We ran GGA-PBEsol on As15Te (Cm, #8) (far pair) and found that its shortest distance between the two Te atoms is 4.643 Å.

We ran r²SCAN on Cd9TeSe8 (Cm) (close pair) and found that its shortest distance between the two Te atoms is 4.411 Å.